Computed values

| Crystal | Symmetry | Case | Theory | Result |
|---|---|---|---|---|
| platinum fluoride (PtF4) | I41md, No. 109 | uniaxial strain ∥ [110]: -0.75% | hybrid DFT (HSE06) | calculated smallest direct gap 3.397 eV |
| PNO2F6 | C2/m, No. 12 | P = 2 GPa | HSE06+D3 | calculated smallest direct gap 5.950 eV; hole mass (harmonic mean over directions) 8.886 m_e |
| C10H7F2N3O | P-1, No. 2 | - | HSE03 | calculated smallest direct gap 4.215 eV |
| C18H10Cl2Bi2 | P21/c, No. 14 | - | rVV10 | calculated smallest direct gap 2.504 eV |